{"compound": "AlAsO4", "space_group": "I-4", "method": "diffusion Monte Carlo on cohesion (with LDA's fixed nodes, against r2SCAN+rVV10)", "cohesive energy correction ΔE_coh from diffusion quantum Monte Carlo [eV/atom]": -0.01}
{"compound": "YSbSe₄", "space_group": "Pc, monoclinic", "method": "r2SCAN+rVV10", "ΔEf [eV/atom]": -1.05}
{"compound": "yttrium chromium selenide YCr₂Se₄", "space_group": "I4₁/amd, tetragonal", "method": "r²SCAN", "average volume per atom [A^3/atom]": 22.2}
{"compound": "CoCrThYSi₄(101) slab", "space_group": "Pmmn, orthorhombic", "method": "r²SCAN", "work function φ [eV]": 3.14}
{"compound": "Rh₃O₄F(010) slab", "space_group": "Cm, monoclinic", "method": "r²SCAN", "surface energy γ [J m⁻²]": 1.57}
{"compound": "LaF", "space_group": "P-3m1", "method": "r²SCAN", "remark": "the magnetic order is undecided", "maximum local magnetic moment [μ_B]": 0.40, "Js [T]": 0.03, "absolute value of the spin polarization at EF [%]": 2}
{"compound": "yttrium iron oxide YFeO₃", "space_group": "R3m, rhombohedral", "method": "r²SCAN", "ΔEf [eV/atom]": -2.74}
{"compound": "CoGeNS2", "space_group": "P-3m1", "method": "r2SCAN+rVV10", "net spin moment [Bohr magnetons per atom]": 0.00}
{"compound": "ZrVZn intermetallic", "space_group": "P-4m2, tetragonal", "method": "r²SCAN", "calculated density [g cm⁻³]": 6.85, "signed distance to the hull of all other phases (positive above) [meV atom⁻¹]": 36, "cohesive energy of the solid [eV/atom]": 4.12, "density of states at the Fermi level [per eV per atom]": 0.73}
{"compound": "NiTe2", "space_group": "R-3m", "method": "r2SCAN+rVV10", "remark": "the crystal is unstable", "negative of the reaction energy (−ΔEr) with solid S [eV per S atom]": 0.38}
{"compound": "Ti3N4", "space_group": "Cmcm", "method": "r²SCAN", "net spin moment [Bohr magnetons per atom]": 0.00}
{"compound": "SiTeS4", "space_group": "P21/c", "method": "r2SCAN+rVV10", "net spin moment [Bohr magnetons per atom]": 0.00}